Computed values

DFT-PBEsol predicts that Sn8Bi2As3P (Pm) has a mean distance from P to its 6 nearest neighbours of 2.799 Å and a mean distance from As to its 6 nearest neighbours of 2.873 Å.

DFT-PBEsol predicts that AsH$_{2}$Li$_{4}$PSr$_{2}$ (Amm2) has a mean distance from P to its 6 nearest neighbours of 2.520 Å.